crystal & symmetry & system & functional & remark & result & observed \\
\hline
ScRe2C2 & R-3m & - & r²SCAN & - & net magnetization 0.00 μB per atom & - \\
RbAlTe2 & I4/mcm & - & DD-RSH-CAM with spin-orbit coupling & - & offset of the lowest direct gap above the band gap calculated with DD-RSH-CAM 0.40 eV & - \\
4H-ZnS & P63mc & - & G0W0 with spin-orbit coupling & - & calculated band gap 3.69 eV & band gap 3.85 eV (4H) \\
HoHg3 & P63/mmc & - & r²SCAN & 4f levels left out & calculated band gap 0.00 eV & - \\
LuRbF$_{4}$ & P2$_{1}$/c & - & r²SCAN & - & static k value 7.1 & - \\
SbTe & Fm$\bar{3}$m & (221) face & r2SCAN+rVV10 & - & surface formation energy 0.20 J m-2 & - \\
Fe$_{2}$V$_{3}$SiN & Fd$\bar{3}$m & - & r²SCAN & - & enthalpy of formation -0.67 eV atom⁻¹ & - \\
ThHfO4 & I41/a & - & r²SCAN & - & net magnetization 0.00 μB per atom & - \\
GaCuGeSiAs$_{4}$ & I$\bar{4}$ & - & HSE06 & - & calculated smallest direct gap 1.07 eV; mass density 5.11 g cm⁻³ & - \\
WBa$_{2}$O$_{5}$ & I4cm & - & r²SCAN & - & volume 18.0 Å^3/atom & - \\
SnGeTe$_{2}$ & R3m & temperature: 300, bands: hse06, carriers: electrons, doping: 19 & strained cells' levels (r2SCAN, without spin-orbit coupling) & - & electron deformation potential 2.8 eV & - \\
AlScBr$_{4}$Cl$_{2}$ & C2 & (001) face & r2SCAN+rVV10 & - & ionization potential 7.40 eV & - \\
Rh$_{2}$La$_{3}$As$_{2}$O$_{4}$ & I4/mmm & - & r²SCAN & - & mass density 6.96 g cm⁻³; energy above the lowest-energy combination of other phases 14 meV/atom; E$_{coh}$ per atom 6.16 eV atom⁻¹; density of states at the Fermi energy 0.16 per eV per atom & - \\
BeZn$_{2}$CdTe$_{4}$ & P$\bar{4}$m2 & carriers: both & HSE06 with spin-orbit coupling where it matters, averaged at 300 K, over all directions & - & ⟨m$_{h}$*⟩ (HSE06) 0.41 m_0 & - \\
RbTiF5 & Imma & - & HSE06 & - & calculated smallest direct gap 6.25 eV & - \\
TaNbNi6 & P4/mmm & - & revTPSS & - & mass density 10.93 g cm⁻³; density of states at the Fermi energy 0.39 per eV per atom & - \\
beta-Si$_{3}$N$_{4}$ & P6$_{3}$/m & (10$\bar{1}$0) face & r²SCAN & may be polar & surface formation energy 2.83 J m-2 & Si3N4 (phase not stated): mean surface energy 1.8 J/m² (clean powder surface) \\
LiAg2Ge & Fm-3m & - & r²SCAN & - & mass density 7.62 g cm⁻³; energy above the lowest-energy combination of other phases 48 meV/atom; E$_{coh}$ per atom 2.91 eV atom⁻¹; density of states at the Fermi energy 0.24 per eV per atom & - \\
GaOs$_{2}$Sc & Fm$\bar{3}$m & (331) face & r²SCAN & - & surface formation energy 1.46 J m-2 & - \\
TlLiS & P4/nmm & temperature: 900, bands: hse06, carriers: electrons, doping: 19 & strained cells' stresses (r2SCAN) & - & P-wave modulus M as provided to AMSET 36 GPa & - \\
Ca3GeCl3 & Pm-3m & - & r2SCAN+rVV10 & the magnetic order is undecided & net magnetization 0.05 μB per atom & - \\
Sc$_{6}$Sb$_{2}$TeI$_{6}$ & P$\bar{3}$m1 & - & r²SCAN & - & shear modulus 11 GPa; Young's modulus 28 GPa & - \\
Tc$_{2}$CrTi & Fm$\bar{3}$m & - & r²SCAN & - & volume 13.7 Å^3/atom & - \\
CsTlBa2V2O8 & P3 & (01-11) surface & r²SCAN & - & surface formation energy 0.33 J m-2 & - \\